First-principles data

## YAlN2 (P3m1), -2.4% biaxial strain in the (0001) plane, other dimensions held
DFT-PBEsol results
average electron effective mass: 0.33 m₀

## Mg3Zn2O5 (R-3m)
DFT (LDA) results
average electron effective mass: 0.31 m₀

## Cs2ZnSeSO6 (R-3m)
DFT-PBEsol results
average electron effective mass: 0.55 m₀

## half-Heusler HfPdSn (F-43m)
DFT (LDA) results
average electron effective mass: 0.50 m₀

## InAl2PAs2 (I-4m2), at 2 GPa
PBE+D3 results
average electron effective mass: 0.12 m₀

## BaSrTi2O6 (I4mm)
DFT-PBE results
average electron effective mass: 0.58 m₀

## Hf3ZrS8 (P-4m2)
DFT-PBE results
average electron effective mass: 0.49 m₀

## pyrochlore La2Ti2O7 (Fd-3m)
DFT-PBE results
average electron effective mass: 0.93 m₀

## InGaAl2O6 (Cm), +1% uniaxial strain along [001]
DFT (LDA) results
average electron effective mass: 0.30 m₀

## MgZnSe2 (Cm), -1.6% biaxial strain in the (100) plane
DFT-PBEsol results
average electron effective mass: 0.15 m₀

## KScTi2O6 (I-42m), at 12 GPa
DFT-PBE results
average electron effective mass: 1.21 m₀

## SnSi4C5 (R3m), -0.75% biaxial strain in the (10-10) plane
PBE+D3(BJ) results
average electron effective mass: 0.37 m₀